{"formula": "Ta3Ru intermetallic", "sg": "No. 123", "xc": "GGA-PBEsol", "resistivity from phonons at 300 K (in the basal plane) [μΩ cm]": 6.932, "resistivity from phonons at 300 K (along c) [μΩ cm]": 11.06, "electron-phonon coupling constant λ": 0.216, "electrons' mean free path at 300 K [nm]": 16.95}
{"formula": "Ta2TiC3", "sg": "P4/nmm", "xc": "GGA-PBEsol", "resistivity from phonons at 300 K (in the basal plane) [μΩ cm]": 17.89, "resistivity from phonons at 300 K (along c) [μΩ cm]": 16.15, "electron-phonon coupling constant λ": 0.625, "electrons' mean free path at 300 K [nm]": 5.461}
{"formula": "Zr3O (zirconium oxide)", "sg": "No. 182", "xc": "r²SCAN", "resistivity from phonons at 300 K (in the basal plane) [μΩ cm]": 181.2, "electrons' mean free path at 300 K [nm]": 2.217}
{"formula": "MgYAu2Zn2 intermetallic", "sg": "No. 164", "xc": "r²SCAN", "resistivity from phonons at 300 K (in the basal plane) [μΩ cm]": 14.97, "electron-phonon coupling constant λ": 0.506, "electrons' mean free path at 300 K [nm]": 7.103}
{"formula": "Ru2Rh intermetallic", "sg": "No. 155", "xc": "r²SCAN", "resistivity from phonons at 300 K (in the basal plane) [μΩ cm]": 11.66, "resistivity from phonons at 300 K (along c) [μΩ cm]": 9.689, "electron-phonon coupling constant λ": 0.394, "electrons' mean free path at 300 K [nm]": 7.533}
{"formula": "BaLaPd2As2", "sg": "P-3m1", "xc": "r²SCAN", "resistivity from phonons at 300 K (in the basal plane) [μΩ cm]": 17.18, "resistivity from phonons at 300 K (along c) [μΩ cm]": 1060, "electron-phonon coupling constant λ": 0.268, "electrons' mean free path at 300 K [nm]": 11.79}
{"formula": "TiTaWAg intermetallic", "sg": "No. 99", "case": "fixed TiTaWRu cell", "xc": "r²SCAN", "resistivity from phonons at 300 K (in the basal plane) [μΩ cm]": 36.84, "resistivity from phonons at 300 K (along c) [μΩ cm]": 26.52, "electron-phonon coupling constant λ": 0.798, "electrons' mean free path at 300 K [nm]": 3.071}
{"formula": "LaRhGa6", "sg": "P4/mmm", "xc": "r²SCAN", "resistivity from phonons at 300 K (in the basal plane) [μΩ cm]": 18.66, "resistivity from phonons at 300 K (along c) [μΩ cm]": 32.28, "electron-phonon coupling constant λ": 0.469, "electrons' mean free path at 300 K [nm]": 7.782}
{"formula": "Y2AuO2 (yttrium gold oxide)", "sg": "No. 139", "xc": "r²SCAN", "resistivity from phonons at 300 K (in the basal plane) [μΩ cm]": 14.01, "resistivity from phonons at 300 K (along c) [μΩ cm]": 2002, "electron-phonon coupling constant λ": 0.346, "electrons' mean free path at 300 K [nm]": 11.31}
{"formula": "TaPd3 intermetallic", "sg": "No. 139", "case": "fixed TaNi3 cell", "xc": "GGA-PBEsol", "resistivity from phonons at 300 K (in the basal plane) [μΩ cm]": 4.514, "resistivity from phonons at 300 K (along c) [μΩ cm]": 5.996, "electron-phonon coupling constant λ": 0.130, "electrons' mean free path at 300 K [nm]": 28.16}
{"formula": "BaZn2Ge2", "sg": "I4/mmm", "xc": "GGA-PBEsol", "resistivity from phonons at 300 K (in the basal plane) [μΩ cm]": 34.76, "resistivity from phonons at 300 K (along c) [μΩ cm]": 54.09, "electron-phonon coupling constant λ": 0.394, "electrons' mean free path at 300 K [nm]": 8.499}
{"formula": "MoRuP (molybdenum ruthenium phosphide)", "sg": "No. 189", "xc": "r²SCAN", "remark": "doubtful", "resistivity from phonons at 300 K (in the basal plane) [μΩ cm]": 137.1, "resistivity from phonons at 300 K (along c) [μΩ cm]": 130.4, "electron-phonon coupling constant λ": 1.114, "electrons' mean free path at 300 K [nm]": 1.203}